rutile TiO2 with 1 Lu for Ti and 1 F for O in 16 formula units, lowest arrangement found, stress-free, space group Cm, the ideal rutile cell's axes a ≤ b by LDA (remark: not checked against measurements; the rutile cell can't hold a distortion that may lower it; the cell is polar, so this may be a frozen ferroelectric's response; undoped rutile TiO2 comes out much too soft; includes local shifts around the defects) -> ionic polarization P_ion (nominal charges) 2.7 μC/cm2
perovskite BaTiO3:Na,Ta (2 Na_Ba + 2 Ta_Ti per 8 f.u.), solid solution modeled by a single SQS, zero applied stress, Cm space group, a ≤ b ≤ c in pseudocubic notation by PBEsol (remark: not checked against measurements; the cell is polar, so this may be a frozen ferroelectric's response; includes local shifts around the defects) -> ionic polarization P_ion (nominal charges) 19.4 μC/cm2
defective rutile TiO2 with 2 Ti substituted by W and 1 additional Ti atom removed in a cell of 16 formula units, lowest arrangement found, stress-free, space group Fmmm, the ideal rutile cell's axes a ≤ b by r2SCAN+rVV10 (remark: not checked against measurements; functionals disagree on whether it's polar; undoped rutile TiO2 comes out much too soft; includes local shifts around the defects) -> ionic polarization P_ion (nominal charges) 0.0 μC/cm2
rock-salt MgO with 4 Be for Mg in 16 formula units, one quasi-random cell, (001) film clamped to the lattice of VN, space group P1, pseudocubic axes a ≤ b by LDA (remark: not checked against measurements; the film keeps a shear from its dopants' order; includes local shifts around the defects) -> ionic polarization P_ion (nominal charges) 47.4 μC/cm2
perovskite SrZrO3:La,Na (1 La_Sr + 1 Na_Sr per 8 f.u.), most stable configuration found, stress-free, Pm symmetry, pseudocubic setting (a ≤ b ≤ c) by PBEsol (remark: not checked against measurements; the cell is polar, so this may be a frozen ferroelectric's response; includes local shifts around the defects) -> ionic polarization P_ion (nominal charges) 6.5 μC/cm2